Simulation summary

* SnPt3S6Se2 in P3m1: r²SCAN+D3(BJ) formation energy -0.51 eV/atom